At the r2SCAN level, an ordered alloy with V on 1 of 8 Ti sites in TiN in Fm-3m (neutral Ti7VN8 cell of symmetry Fm-3m) (remark: good to about 1 Å³) shows a volume change per V atom (from the pure host) of -0.7 Å³.